DFT results

At the optB88-vdW level, TaMoAu2 (Cmmm, #65) (remark: doubtful: it includes the strain energy of another functional's geometry) shows a heat of formation of 0.06 eV/atom. According to HSE06, TaTiZn4 (Pmmm, #47) (constrained to the ZrTiZn4 lattice) has a DOS near EF (about ±0.2 eV) of 0.373 states/eV per atom. At the PBEsol level, Cs3Bi3Te2SSe3 (Cm, #8) (remark: doubtful) shows an average high-frequency dielectric constant of 9.895 and an orientationally averaged refractive index in the long-wavelength limit of 3.146. Experiment gives Y2O3 (Ia-3) a formation enthalpy of -1906.7 kJ/mol. According to LDA, yttrium oxide (Y2O3) (R-3c, #167) has a heat of formation of -3.92 eV/atom. In the lab, unstrained Bi2Te3 (R-3m) shows a highest zone-centre phonon of 134 cm⁻¹ (single crystal, 298 K, A1g Raman mode, bulk, Raman spectroscopy). At the r2SCAN+D3(BJ) level, rhombohedral Bi2Te3 (R-3m) (-3% uniaxial strain along [11-20]) (remark: without LO-TO splitting) shows a top zone-centre optical mode of 149 cm^-1. According to rVV10, HfSnTe3S (P-1, #2) (remark: doubtful: it relaxed to a cell whose proportions differ from the given one's by over 8%) has a heat of formation of -0.55 eV/atom. According to HLE17, In4Ga2AlAsSb6 (Cm, #8) has a theoretical bandgap of 0.00 eV. According to TASK, ordered Rb0.5K0.5CaP (P4mm, #99) has an electron band mass of 0.98 m_e. According to MS-PBEl, ordered Cs0.25Rb0.25K0.5I (P2/m, #10) has a heat of formation of -1.63 eV/atom. At the HSE06 level, MoNiSi2 (P4/nmm, #129) shows a DOS near EF (about ±0.2 eV) of 0.166 states/eV per atom, an isotropic shear modulus μ (Hill approximation) of 127.4 GPa, an aggregate Young's modulus Y (VRH) of 319.1 GPa, an elastic modulus C11 of 355.7 GPa, an elastic modulus C12 of 167.4 GPa and an elastic modulus C13 of 138.1 GPa. At the PBEsol level, ordered KMg0.5Zn0.5As (P-4m2, #115) shows an incompressibility of 29 GPa. At the HSEsol level, InSeH (P-1, #2) shows a theoretical bandgap of 0.00 eV. At the PBEsol level, ordered HgSi0.25Ge0.75 (Pmm2, #25) shows a lowest optical phonon frequency at Γ (imaginary shown as negative) of 12.46 cm^-1. At the RS-DDH level, ScGaN2 (P4/nmm) shows a theoretical bandgap of 1.35 eV. According to r2SCAN, Mo2TaVC4 (R-3m) has an atomic volume of 10.2 Å^3/atom. At the HSE06 level, Cu2CdSnSSe3 (Cm, #8) shows a heat of formation of -0.51 eV/atom. At the r2SCAN level, ordered Cu2ZnSiSe2.5S1.5 (P1, #1) (remark: doubtful) shows an average high-frequency dielectric constant of 7.435 and an orientationally averaged refractive index in the long-wavelength limit of 2.727. According to PET-OMAD-S (machine-learned potential), Zr4RhGe (I422, #97) has an atomic volume of 19.2 Å^3/atom. According to PBEsol, La2PdCu (Fm-3m) (remark: without LO-TO splitting) has a top zone-centre optical mode of 106 cm^-1. At the r2SCAN level, ordered AlP0.8As0.2 (I-4, #82) (P = 1.5 GPa) (remark: without LO-TO splitting) shows a top zone-centre optical mode of 446 cm^-1. According to PBEsol0, GeSi7 (P-4m2) has a theoretical bandgap of 1.73 eV. According to HSE06, In2GaAlP4 (P-4m2) has a theoretical lowest direct band-gap energy E_dir of 2.191 eV. At the r2SCAN+D3(BJ) level, 1T-tin disulfide (-1% strain applied along the [1-100] axis) shows an atomic volume of 22.9 Å^3/atom. According to r2SCAN, ordered CdS0.75Se0.25 (I4/mmm, #139) has a lattice parameter a of 5.517 Å, a lattice parameter c of 11.02 Å, a density ρ of 6.189 g/cm^3, an average distance from each atom to its closest neighbor of 2.727 Å, a shortest Cd–X distance (X in the first shell) of 2.682 Å and a maximum first-shell bond length around cadmium of 2.826 Å.